Calculated properties

formula & symmetry & theory & ΔHf [eV/atom] \\
\hline
Zr4In2N & I41/amd & PBEsol & -0.82 \\
ErInO3 & P63cm & r2SCANh & -2.92 \\
Cr2Ru & Fd-3m & PBEsol & 0.04 \\
ErFeIr & Imma & r²SCAN & -0.67 \\
YS2 & C2/m & r²SCAN & -2.01 \\
InZr2S4 & P2/m & r²SCAN & -1.52 \\
CaCuIn2 & Cmcm & r²SCAN & -0.41 \\
SrMg4Pd & Pmma & r²SCAN & -0.32 \\
SrErZn4 & P6/mmm & r²SCAN & -0.38 \\
IrAl3 & P63/mmc & LDA & -0.67 \\
ThCoSn & P-62m & r²SCAN & -0.43 \\
Zr10In3Bi3 & P-62m & r2SCAN+rVV10 & -0.45 \\
calcite-type VBO3 & - & r2SCAN+U & -2.64 \\
BaCu2(AsO4)2 & P21/c & r²SCAN & -1.57 \\
RhBO3 & R-3c & PBE0 & -1.76 \\
CaLa4Si3O13 & P63 & r²SCAN & -3.57 \\
ScTi4N5 & R-3m & r²SCAN & -2.00 \\
Li2CaSiO4 & I-42m & r2SCAN+rVV10 & -2.96 \\
Ba5Bi3O & Fmmm & HSE06 & -1.49 \\
Pd5CuBi2 & Pmma & r²SCAN & -0.18 \\
BiVO4 & Pbcn & r2SCAN+rVV10 & -2.16 \\
Al2(CN2)C & P-4m2 & r²SCAN & -0.38 \\
Li3BiO4 & Pnma & r²SCAN & -1.62 \\
ZnGaAlTe4 & I-4 & r²SCAN & -0.52 \\